{"compound": "K₃NpO₆", "space_group": "#14", "method": "r2SCAN shifted to the HSE06 gap", "RI at 589 nm (along b)": 1.89, "n(589 nm) nearly ⊥ ab": 1.90, "refractive index at 589 nm for light polarized at 3° to a": 2.03}
{"compound": "SrAgGe", "space_group": "P-6m2", "method": "r2SCAN", "n(Ag 4d) per atom summed over filled states": 9.8, "occupied Ag 4d band center relative to the Fermi level [eV]": -5.01, "n(Ge 4s) per atom summed over filled states": 1.7, "occupied Ge 4s band center relative to the Fermi level [eV]": -8.18, "n(Ge 4p) per atom summed over filled states": 3.7, "occupied Ge 4p band center relative to the Fermi level [eV]": -1.76}